Simulation summary

compound; method; remark; result
Cu2O, doped with 10^18.3 cm⁻³ Li, grown at 630 °C with anion share 0.8; HSE06 defect energies in mass-action equilibrium; an upper limit; log₁₀ of the charge carried by compensating defects in e per cm³ 12
germanium (dopant: gallium, concentration: 10^19.55 atoms/cm³, growth temperature: 900 °C); VASP (PBEsol); an upper limit; log₁₀ of the charge carried by compensating defects in e per cm³ 12
WSe2 doped to 10^20.55 cm⁻³ with niobium and grown at 1100 °C with the anion chemical potential a fraction 0.85 of the way from the anion-poor to the anion-rich limit; our DFT code (r2SCAN); an upper limit; log₁₀ of the charge carried by compensating defects in e per cm³ 12
SnS doped to 10^18.6 cm⁻³ with sodium and grown at 360 °C with the anion chemical potential a fraction 1 of the way from the anion-poor to the anion-rich limit; VASP (PBEsol with hybrid band edges); an upper limit; log₁₀ of the charge carried by compensating defects in e per cm³ 12
GaAs, doped with 10^18.45 cm⁻³ Zn, grown at 600 °C with anion share 0.6 and 10^−1 bar of hydrogen, annealed at 550 °C; our DFT code (r2SCAN); an upper limit; log₁₀ of the charge carried by compensating defects in e per cm³ 12
GaAs doped to 10^18.85 cm⁻³ with beryllium and grown at 1000 °C with the anion chemical potential a fraction 0.15 of the way from the anion-poor to the anion-rich limit; our DFT code (r2SCAN); an upper limit; log₁₀ of the charge carried by compensating defects in e per cm³ 12
BAs doped to 10^18.8 cm⁻³ with beryllium and grown at 900 °C with the anion chemical potential a fraction 1 of the way from the anion-poor to the anion-rich limit; VASP (PBEsol with hybrid band edges); an upper limit; log₁₀ of the charge carried by compensating defects in e per cm³ 12
WS2 doped to 10^20 cm⁻³ with tantalum and grown at 900 °C with the anion chemical potential a fraction 0.8 of the way from the anion-poor to the anion-rich limit; our DFT code (r2SCAN); an upper limit; log₁₀ of the charge carried by compensating defects in e per cm³ 12
MoSe2 doped to 10^20.7 cm⁻³ with niobium and grown at 800 °C with the anion chemical potential a fraction 0.6 of the way from the anion-poor to the anion-rich limit; our DFT code (r2SCAN); an upper limit; log₁₀ of the charge carried by compensating defects in e per cm³ 12
germanium (dopant: aluminum, concentration: 10^20.07 atoms/cm³, growth temperature: 850 °C); VASP (PBEsol); an upper limit; log₁₀ of the charge carried by compensating defects in e per cm³ 12
diamond (C), doped with 10^17.3 cm⁻³ Be, grown at 850 °C; VASP (PBEsol with hybrid band edges); an upper limit; "log₁₀ of the charge carried by compensating defects in e per cm³ 12; solid solubility as log10(atoms/cm³) 10.00"
40% GaP-alloyed GaAs:Be (N_Be = 10^16.87 cm⁻³, T_growth = 770 °C, anion share = 0.5); our DFT code (r2SCAN); an upper limit; log₁₀ of the charge carried by compensating defects in e per cm³ 12
ZnTe, doped with 10^16.75 cm⁻³ P, grown at 700 °C with anion share 0.4; HSE (33% exact exchange) defect energies in mass action; an upper limit; log₁₀ of the charge carried by compensating defects in e per cm³ 12
4H-SiC, doped with 10^18.3 cm⁻³ Al, grown at 1600 °C with anion share 1; our DFT code (r2SCAN); an upper limit; log₁₀ of the charge carried by compensating defects in e per cm³ 12